Simulation summary

Formula	Symmetry	Method	Result
Bi6GaO12	No. 148	r²SCAN	shortest Ga–O bond length 2.02 Å; shortest Bi–O bond length 2.20 Å
SrCaYRuO6	No. 7	r²SCAN	stiffness matrix element C44 71.5 GPa; stiffness matrix element C55 59.3 GPa; stiffness matrix element C66 92.3 GPa; stiffness matrix element C15 -5.3 GPa; stiffness matrix element C25 8.2 GPa; stiffness matrix element C35 -6.6 GPa
Li3RuCl8	C222	r²SCAN	hole effective mass along a 1.2 mₑ; hole effective mass along [001] 12 mₑ; effective hole mass parallel to b 39 mₑ
LaFeSiN	No. 129	r²SCAN	average interband dielectric loss factor ε″ over the 800–2500 nm band 12
potassium iron(III) pyrophosphate	No. 14	r2SCAN+U	formation energy from the elements -2.41 eV/atom
Ca3In2As4	No. 15	r2SCAN+rVV10	calculated minimum direct energy gap 1.12 eV
Y3Rh4In4	No. 71	r²SCAN	reflectance at 450 nm 56 %; reflectance at 550 nm 61 %; reflectance at 633 nm 59 %; reflectance at 650 nm 58 %
Ra2YPuO6	No. 225	r²SCAN	formation energy from the elements -3.31 eV/atom